Simulation summary

Calculations on hexagonal potassium zinc antimonide KZnSb (P63/mmc) with r2SCAN+rVV10 yield a density of 4.12 g/cm³, an energy above competing phases of -99 meV/atom and a cohesive energy of 2.30 eV/atom.
With r²SCAN, we obtain for monoclinic neodymium phosphide NdP5 (P21/m) a density of 3.84 g/cm³ and an energy above competing phases of -32 meV/atom.
With PBE, we obtain for Ga3S3Br2Cl (P21) a density of 2.55 g/cm³, an energy above competing phases of -2 meV/atom and a cohesive energy of 3.19 eV/atom.
Calculations on hexagonal Sr-Hg-Bi compound SrHgBi (P63mc) with r²SCAN yield a density of 8.26 g/cm³, a cohesive energy of 2.15 eV/atom and a states at Fermi level of 0.34 per eV per atom.
With r²SCAN, we obtain for tetragonal scandium aluminum germanide Sc2AlGe2 (P4/mbm) a density of 4.79 g/cm³, an energy above competing phases of 12 meV/atom, a cohesive energy of 4.61 eV/atom and a states at Fermi level of 0.36 per eV per atom.
Calculations on CuBO2 (R-3m) with r²SCAN yield a density of 5.88 g/cm³, an energy above competing phases of 710 meV/atom and a cohesive energy of 5.06 eV/atom.
With r²SCAN, we obtain for monoclinic Ta8Li8OS15 (Cm) a density of 6.75 g/cm³ and a cohesive energy of 5.34 eV/atom.
Calculations on monoclinic scandium chromium telluride ScCr2Te4 (C2/m) with PBE yield a density of 5.90 g/cm³, an energy above competing phases of 46 meV/atom, a cohesive energy of 3.66 eV/atom and a states at Fermi level of 0.46 per eV per atom.